When BaCO3 [R3m] is calculated with r²SCAN, the Raman shift of the strongest line is 199 cm-1, the percent of the area under the Raman spectrum due to the strongest band is 51, the Raman scattering efficiency S of the strongest mode is 82 ×10⁻⁹ per cm per sr, the spectrally integrated Raman efficiency (all bands) is 160 ×10⁻⁹ per cm per sr and the isotropic average of the electronic dielectric tensor is 2.78.

We ran r²SCAN on PX-phase PbTiO$_{3}$ (at a temperature of 300 K) and found that its median mean free path of heat carriers is 4.3 nm, its median group speed of heat-conducting phonon modes is 1.8 km s⁻¹ and its median relaxation time of heat-carrying phonons is 3.1 ps.

When FeCr$_{2}$SeS$_{3}$ [Cm] (at a temperature of 300 K) is calculated with r²SCAN, the cubic anharmonicity of the forces at classical thermal amplitudes as a percentage of the harmonic term is 17, the percentage share of four-phonon interactions in the scattering of heat-conducting phonons is 11 and the Wigner coherence term as a percentage of total κ$_{L}$ is 5.

We ran r2SCAN+rVV10 and r2SCAN on As$_{2}$O$_{3}$ [P2$_{1}$] and found that its stiffness matrix element C$_{46}$ is 2.5 GPa.

When TlRe$_{3}$Se$_{4}$Cl$_{2}$ [P$\bar{1}$] is calculated with r2SCAN+rVV10, the √⟨u²⟩ per Cartesian component for Tl at 0 K is 0.051 Å, the √⟨u²⟩ per Cartesian component for Re at 0 K is 0.027 Å, the √⟨u²⟩ per Cartesian component for Se at 0 K is 0.040 Å and the √⟨u²⟩ per Cartesian component for Cl at 0 K is 0.058 Å.

We ran r2SCAN+rVV10 and r2SCAN on Ho$_{2}$CdS$_{4}$ spinel and found that its strongest IR peak position is 189 cm-1, its maximum IR mode intensity is 1971 km/mol, its infrared intensity sum is 3007 km/mol and its ω$_{LO}$,max is 329 cm-1.

When Sc$_{2}$O$_{2}$S [P6$_{3}$/mmc] (at a temperature of 600 K) is calculated with r²SCAN, the median mean free path of heat carriers is 7.9 nm, the median group speed of heat-conducting phonon modes is 3.9 km s⁻¹ and the median relaxation time of heat-carrying phonons is 2.2 ps.

We ran HSE06 on Zn2P2Se6 [C2/m] and found that its high-frequency dielectric constant is 7.09, its real part of the refractive index is 2.66, its optical anisotropy Δn is 0.667, its sub-bandgap reflectance is 0.206 and its optical polarizability is 36.8 Å³ per formula unit.